{"formula": "Hf3S2SeTe3", "sg": "No. 146", "case": "2D form, 4 monolayers", "xc": "optB88-vdW", "calculated E_g [eV]": 0.00}
{"formula": "Pb2SnSTe2", "sg": "P3m1", "case": "(11-20) surface, 11.0 Å film", "xc": "hybrid DFT (HSE06)", "calculated E_g [eV]": 1.08}
{"formula": "HfAl2Ga", "sg": "No. 22", "xc": "DFT (r2SCAN)", "calculated E_g [eV]": 0.00}
{"formula": "Mg6PtAg2", "sg": "P-3m1", "xc": "hybrid DFT (HSE06)", "calculated E_g [eV]": 0.00}
{"formula": "CdSiPAs", "sg": "Cc", "xc": "DFT (r2SCAN)", "calculated E_g [eV]": 1.47}
{"formula": "SnGe2Se6", "sg": "No. 15", "xc": "hybrid DFT (HSE06)", "calculated E_g [eV]": 2.15}
{"formula": "NdNi2P2", "sg": "No. 139", "case": "(100) surface, 3.9 Å slab", "xc": "DFT (r2SCAN)", "calculated E_g [eV]": 0.00}
{"formula": "Y5IrZn4", "sg": "No. 123", "case": "(110) surface, 4.9 Å slab", "xc": "HSE12", "calculated E_g [eV]": 0.00}